First-principles data

Compound, Symmetry, Method, Density of states N(E) averaged over approximately E_F ± 0.4 eV [states/eV per atom]
tetragonal Pt2Co3Si10, "I4/mmm, No. 139", WC, 0.233